First-principles data

## Mg2AuAg in P4/mmm, tetragonal, Cd_Mg defect, 1 in 16
r2SCAN+SOC results
energy of substitution: 0.5 eV

## InSiTe3 in P-31m, trigonal, Tl_Si defect, 1 in 6
SCAN+rVV10 results
theoretical widest gap in the density of states around EF: 0.411 eV
theoretical occupied-unoccupied gap: 0.000 eV

## PaCl4, (001) film, about 8 Å thick
r2SCAN results
net spin moment: 0.2 μB per atom

## FeCuO3 in R-3, (0001) surface, 9.1 Å film
r2SCAN+rVV10 results
remark: not the ground state
largest local magnetic moment (spin contribution): 1.974 μ_B

## 1T-zirconium ditelluride in P-3m1, trigonal, Re_Zr defect, 1 in 9
r2SCAN+SOC results
remark: doubtful
cell spin magnetic moment: 2.071 μ_B

## BaMgCdPAs in Cmc21, orthorhombic
r2SCAN results
Debye temperature from elastic constants: 243.0 K

## SrAg2SiSSe3 in P1, triclinic
HSE06 results
lattice parameter along the a axis: 6.307 Å
cell parameter along the b axis: 6.361 Å
length of lattice vector c: 6.380 Å

## Ba2CoB2O6(100) in C2/m, monoclinic, 12.5 Å film
PBEsol+U results
remark: not the ground state; doubtful: it includes the strain energy of another functional's geometry
surface formation energy: 0.8 J/m2

## MgHfAs2 in R3m, rhombohedral, Bi_As defect (site 1 of 2), 1 in 32
MS1 results
average DOS within approximately ±0.4 eV of the Fermi level: 0.236 states/eV per atom

## Y3PtIn5(10-10) in P-62m, hexagonal, 6.4 Å film
LDA results
remark: doubtful: it includes the strain energy of another functional's geometry
surface formation energy: 1.3 J/m2

## Ba2Cu2Cd2S5(100) in C2/m, monoclinic, 13.2 Å film
r2SCAN results
surface formation energy: 0.5 J/m2

## Cs4SrSn3Se9 in R3, rhombohedral, neutral O_i defect, 34-atom cell, from the pure elements
rSCAN results
remark: doubtful: it includes the strain energy of another functional's geometry
formation enthalpy: -0.5 eV

## Mg4Cd4S4Te3Se in I4/mmm, tetragonal
PBEsol results
average DOS within approximately ±0.4 eV of the Fermi level: 0.134 states/eV per atom
shear modulus (VRH average): 34.17 GPa
E_Hill: 87.53 GPa
highest Gamma-point phonon wavenumber of the calculated cell: 284.8 cm^-1
Poisson's ratio νH in the Hill approximation: 0.281
polycrystalline P-wave velocity: 4.596 km/s

## Be6NiZn in R-3m, (11-20) surface, 3.7 Å film
PBEsol results
surface formation energy: 1.8 J/m2

## CsKSiH6(110) in F-43m, cubic, 5.7 Å film
PBEsol results
CBM depth below vacuum: 1.9 eV

## MgCu2SiSe3Te(010) in Cm, monoclinic, 8.2 Å film
HISS results
CBM depth below vacuum: 3.5 eV

## Ga3Al4PAs6 in Cm, monoclinic, Si_Ga defect (next to 2 As and 2 P), 1 in 6
r2SCAN+D3(BJ) results
theoretical widest gap in the density of states around EF: 1.199 eV
theoretical occupied-unoccupied gap: 0.000 eV

## ZrTiI4 in Cm, monoclinic, nanosheet, 2 layers
TM results
remark: doubtful
CBM depth below vacuum: 3.9 eV

## Nb2CSTe in P3m1, trigonal
rVV10 results
shear modulus (VRH average): 45.86 GPa
E_Hill: 113.6 GPa
elastic stiffness coefficient c11: 222.4 GPa
elastic stiffness coefficient c12: 52.41 GPa
elastic stiffness coefficient c13: 24.20 GPa
elastic stiffness coefficient c33: 84.39 GPa

## Cr2SbTe6 in P-31m, (11-20) surface, 10.5 Å film
HSE06 results
remark: not the ground state
theoretical energy gap: 0.0 eV

## scandium(III) telluride in Fddd, orthorhombic
PBEsol results
E_form: -1.2 eV atom⁻¹

## BaSi4O9 in P-6c2, hexagonal, Ga_Si defect (6-fold site), 1 in 8
LDA results
energy of substitution: 5.1 eV

## Ti2Pd2InGa in P-6m2, hexagonal
optB86b-vdW results
average DOS within approximately ±0.4 eV of the Fermi level: 0.763 states/eV per atom

## Mg2Zn3S4Se in I-4m2, (100) surface, 3.9 Å film
optPBE-vdW results
VBM depth below vacuum: 6.3 eV